RuMg₂Ca in Cmcm was studied in HSE06 hybrid DFT (remark: doubtful: it includes the strain energy of another functional's geometry), where its energy of formation equals 0.01 eV per atom.
Al6VCrMn8 in I4/mmm was studied in r2SCAN meta-GGA (remark: doubtful), where its energy of formation equals -0.26 eV per atom.
MgCaF₄ in Cmcm was studied in MS-B86bl (remark: doubtful: it includes the strain energy of another functional's geometry), where its energy of formation equals -3.49 eV per atom.
RhNaSe₂ in R-3m was studied in r2SCAN meta-GGA, where its energy of formation equals -0.84 eV per atom.
TiVHf₂O₈ in C222 was studied in DFT-LDA (remark: doubtful: it includes the strain energy of another functional's geometry), where its energy of formation equals -3.56 eV per atom.
Sb2B3N3P2 in R3m was studied in vdW-DF-C09 (remark: doubtful: it includes the strain energy of another functional's geometry), where its energy of formation equals -0.01 eV per atom.
Within HSE06 hybrid DFT, Mo₄SiGe in Pmc2₁ is found to have an energy of formation of -0.01 eV per atom.
Li2ScInS4 in P2221 was studied in r2SCAN meta-GGA, where its energy of formation equals -1.49 eV per atom.
Ga10N8AsP in C222 was studied in PET-MAD-S 1.6 (machine-learned potential), where its energy of formation equals -0.48 eV per atom.
Within HSE06 hybrid DFT, In3PtAu2 in P4/mmm (remark: doubtful: it includes the strain energy of another functional's geometry) is found to have an energy of formation of -0.25 eV per atom.
Cu₄ScAs₂ in P4₂/mnm was studied in optPBE-vdW, where its energy of formation equals -0.31 eV per atom.
Within BEEF-vdW, ZnRu₃Ta₈ in P4/mmm is found to have an energy of formation of -0.18 eV per atom.
Within rSCAN, CuSr₂P₂O₈ in C2/m (remark: doubtful: it includes the strain energy of another functional's geometry) is found to have an energy of formation of -2.73 eV per atom.
InCs₃Br₆ in Fm-3m was studied in DFT (PBEsol), where its energy of formation equals -1.54 eV per atom.
Within PET-OMAD-S (machine-learned potential), Hg₂Cu₂Ca₃P₄ in P-3m1 is found to have an energy of formation of -0.64 eV per atom.
Within DFT-LDA, SiGeO4 in Cmmm is found to have an energy of formation of -2.53 eV per atom.
Within MACE-MPA-0 (machine-learned potential), ZnRuBa₂O₆ in Fm-3m (remark: not the ground state) is found to have an energy of formation of -1.95 eV per atom.
Within SevenNet-0 (machine-learned potential), Fe2PdNi5 in Pmmm is found to have an energy of formation of 0.00 eV per atom.
Within r2SCAN meta-GGA, GaPt₅As in P4/mmm is found to have an energy of formation of -0.39 eV per atom.
Within r2SCAN meta-GGA, Ni₅AgCo in R3m is found to have an energy of formation of 0.15 eV per atom.
Within DFT (PBEsol), PtRuCr₂ in Pmmm is found to have an energy of formation of -0.06 eV per atom.
Al₈Pt₂Rh₃Ir₃ in Fmm2 (Fmm2-type order, 57% pairs of dissimilar atoms) was studied in PET-MAD-S 1.6 (machine-learned potential) (remark: doubtful: it relaxed to a cell whose proportions differ from the given one's by over 8%), where its energy of formation equals -1.07 eV per atom.
Within PET-OMat-S (machine-learned potential), MoCrP₂ in P-6m2 (P-6m2-type order, 6% pairs of dissimilar atoms) is found to have an energy of formation of -0.54 eV per atom.
Within rev-vdW-DF2, Pd₂S₃ in R-3m is found to have an energy of formation of -0.31 eV per atom.
Within DFT-LDA, ScHTeSe in Cmc2₁ (remark: doubtful: it includes the strain energy of another functional's geometry) is found to have an energy of formation of -0.86 eV per atom.
Within MS-PBEl, CuPdLa₂ in P4/mmm is found to have an energy of formation of -0.43 eV per atom.
Zn₂SnCdTe₄ in I-4 was studied in DFT (PBEsol), where its energy of formation equals -0.23 eV per atom.
Pd₆ScTe in P4/mmm was studied in r²SCAN+SOC, where its energy of formation equals -0.53 eV per atom.
Fe₂Sr₂CP₂ in C2/m was studied in r2SCAN meta-GGA, where its energy of formation equals -0.60 eV per atom.
Mo₂Hf₃C₂N₃ in R3m was studied in r2SCAN meta-GGA (remark: doubtful: it includes the strain energy of another functional's geometry), where its energy of formation equals -1.09 eV per atom.
Within DFT (PBEsol), Pb3SnHgTe5 in R3m is found to have an energy of formation of -0.28 eV per atom.
Within r2SCAN meta-GGA, PbZr₂ in I4/mcm is found to have an energy of formation of -0.26 eV per atom.